Calculated properties

## HfZrSe<sub>2</sub>Te<sub>2</sub> (P2/m, #10), Sb substitutional on Te (SbTe), 25% Sb doping
DFT (LDA) results
electronic density of states near the Fermi level (within about 0.4 eV): 0.344 states/eV per atom

## TaNbO<sub>5</sub> (Pmc2<sub>1</sub>, #26), Ru substitutional on Ta (RuTa), substituted fraction x = 1/4
BLYP results
remark: doubtful: it includes the strain energy of another functional's geometry
substitutional energy: 8.59 eV